DFT results

Mg on Sm's site in Sm(IO3)3 [P21/c] (in equilibrium with the phases into which the crystal would decompose) was studied in r2SCAN with HSE06 band edges (remark: further charges may be stable), where its formation energy with the Fermi level at midgap equals 1.11 eV.
Within r2SCAN with HSE06 band edges, Ba vacancy in BaZn2O3 [Immm] (in the growth that favours it most) is found to have a formation energy with the Fermi level at midgap of 0.59 eV.
F replacing O (F(O)) in rhombohedral silver tantalate [No. 167] (μi fixed by the host's decomposition phases) was studied in r2SCAN with HSE06 band edges (remark: further charges may be stable), where its formation energy with the Fermi level at midgap equals 0.49 eV.
P vacancy in ZnIn2SnP4 [I-42m] (in the growth that favours it most) was studied in r2SCAN with HSE06 band edges, where its formation energy with the Fermi level at midgap equals 1.78 eV.